Simulation summary

crystal  space group  theory  remark  ΔH_mix relative to Fe4Ni (Fmmm) and W4Ni (Fmmm) [meV/atom]
Fe2W2Ni  Cmmm  PBEsol  doubtful: the cell and its end members may not have kept one structure  36.84